Computed values

CrTa2O5N [Pmn21] / r2SCAN+U / b-axis hole effective mass: 3.7 m_0 / hole effective mass along [100]: 4.8 m_0 / effective hole mass along the crystallographic c axis: 40 m_0
Ag2ZrBr6 [R-3] / r2SCAN+rVV10 / ab-plane hole mass: 2.3 m_0 / effective hole mass along the crystallographic c axis: 8.9 m_0
SrZnAsH [P3m1] / r2SCAN / ab-plane hole mass: 0.48 m_0 / effective hole mass along the crystallographic c axis: 0.74 m_0
K2Ni2TeO6 [C2/m] / r2SCAN+U / b-axis hole effective mass: 5.5 m_0 / mh* (5° from a): 22 m_0
europium hydride bromide (EuHBr) [P4/nmm] / r2SCAN / ab-plane hole mass: 36 m_0
Rb2Y2SnS6 [C2/m] / r2SCAN+rVV10 / b-axis hole effective mass: 0.64 m_0 / hole effective mass along [100]: 1.5 m_0 / hole effective mass perpendicular to the ab plane: 29 m_0
AcMo(BO3)2 [R-3] / r2SCAN+U / ab-plane hole mass: 2.6 m_0 / effective hole mass along the crystallographic c axis: 2.6 m_0
Ba4Ce3O10 [I4/mmm] / r2SCAN / ab-plane hole mass: 3.2 m_0
Rb3NbF6 [P-1] / r2SCAN / hole effective mass at 9° from the b axis: 49 m_0
Li3PuO4 [I4/mmm] / r2SCAN / ab-plane hole mass: 2.5 m_0 / effective hole mass along the crystallographic c axis: 23 m_0
LiGdMnO3 [Cmcm] / r2SCAN+U / effective hole mass along the crystallographic c axis: 0.74 m_0 / hole effective mass along [100]: 1.7 m_0 / b-axis hole effective mass: 40 m_0
RbTl2TaCl8 [P2/m] / r2SCAN+rVV10 / effective mass of holes in a direction inclined at 5° to [101]: 0.99 m_0 / b-axis hole effective mass: 1.2 m_0 / effective mass of holes in a direction inclined at 18° to [10−1]: 11 m_0
SrIrIO6 [P312] / r2SCAN / ab-plane hole mass: 4.9 m_0 / effective hole mass along the crystallographic c axis: 10 m_0
β-magnesium molybdate / r2SCAN / b-axis hole effective mass: 3.5 m_0 / hole effective mass mh* at 9° from the (100) normal: 8.6 m_0 / hole mass 9° off the c-axis: 48 m_0
Rb4Ca3F10 [I4/mmm] / r2SCAN / ab-plane hole mass: 11 m_0
Na2BaPuCl8 [P2/m] / r2SCAN+rVV10 / effective hole mass along the crystallographic c axis: 0.47 m_0 / mh* normal to the bc plane: 6.1 m_0 / b-axis hole effective mass: 47 m_0
Ca2ScInO5 [Cmc21] / r2SCAN / effective hole mass along the crystallographic c axis: 1.1 m_0 / hole effective mass along [100]: 3.8 m_0 / b-axis hole effective mass: 46 m_0
spinel CuInSnS4 [Imma] / r2SCAN / b-axis hole effective mass: 0.94 m_0 / hole effective mass along [100]: 1.4 m_0 / effective hole mass along the crystallographic c axis: 1.5 m_0
C2H10Li2N2O8S2 [C2/c] / r2SCAN+rVV10 / b-axis hole effective mass: 18 m_0 / effective mass of holes in a direction inclined at 29° to [101]: 35 m_0 / effective mass of holes in a direction inclined at 4° to [10−1]: 43 m_0
Li2Sr3Mg2Bi4 [P-3m1] / r2SCAN+rVV10 / ab-plane hole mass: 0.47 m_0 / effective hole mass along the crystallographic c axis: 0.34 m_0
NaHSe2 [P1] / r2SCAN / mh* (4° from a): 0.25 m_0 / hole effective mass at 18° from the normal to the ac plane: 3.5 m_0 / hole mass 17° off the c-axis: 12 m_0
K2Ca2AsP [P4mm] / r2SCAN+rVV10 / ab-plane hole mass: 4.4 m_0 / effective hole mass along the crystallographic c axis: 5.6 m_0
K2CaCu2Cl6 [C2/m] / r2SCAN+rVV10 / b-axis hole effective mass: 1.8 m_0 / mh* (11° from a): 8.1 m_0 / m* of holes at 11° from the normal to (001): 44 m_0
Cs6OBr4 [R-3c] / r2SCAN+rVV10 / effective hole mass along the crystallographic c axis: 47 m_0
K7(O2)6Cl [R-3] / r2SCAN / ab-plane hole mass: 42 m_0 / effective hole mass along the crystallographic c axis: 14 m_0
CoMnWO6 [P-31c] / r2SCAN+U / ab-plane hole mass: 3.0 m_0 / effective hole mass along the crystallographic c axis: 2.2 m_0
Li2Cu2O(SO4)2 [P42] / r2SCAN / effective hole mass along the crystallographic c axis: 3.9 m_0
K2Ac2Hf3O10 [I4/mmm] / r2SCAN / ab-plane hole mass: 8.6 m_0 / effective hole mass along the crystallographic c axis: 3.9 m_0
RbNaLiBr3 [C2/m] / r2SCAN+rVV10 / effective mass of holes in a direction inclined at 29° to [101]: 11 m_0 / b-axis hole effective mass: 15 m_0 / effective mass of holes in a direction inclined at 17° to [10−1]: 18 m_0
Cd2PbSb2 [P-3m1] / r2SCAN+rVV10 / ab-plane hole mass: 0.19 m_0 / effective hole mass along the crystallographic c axis: 0.78 m_0
P4O8 [C2/c] / r2SCAN+rVV10 / hole mass 2° off the c-axis: 0.79 m_0 / b-axis hole effective mass: 5.6 m_0 / hole effective mass mh* at 2° from the (100) normal: 29 m_0
C15H10AgN5O4 [P21] / r2SCAN+rVV10 / hole effective mass along [100]: 2.1 m_0